Crystal	Symmetry	Case	observed	Theory	Result
WMo$_3$S$_6$Te$_2$	Pm, No. 6	-	-	r²SCAN+SOC	calculated widest gap near the Fermi level 0.852 eV; calculated gap between filled and empty levels 0.852 eV
Rb$_2$TeCl$_2$Br$_4$	I4/m, No. 87	substitutional Sb on the Te site, 1 in 4	-	HSE06 hybrid DFT	calculated widest gap near the Fermi level 1.481 eV; calculated gap between filled and empty levels 0.776 eV; net spin moment of the cell 1 μB; largest spin moment on one atom 0.185 μB
In2Al5P2As5	Cm	neutral In interstitial, 42-atom cell	-	SOGGA	calculated widest gap near the Fermi level 0.520 eV; calculated gap between filled and empty levels 0.000 eV
lanthanum(III) selenide	P2$_1$/m, No. 11	neutral Se-site vacancy (4-fold site), 30-atom cell	undoped La2Se3 (I-43d): band gap = 2.3 eV	HSE06 hybrid DFT	calculated widest gap near the Fermi level 1.238 eV; calculated gap between filled and empty levels 0.000 eV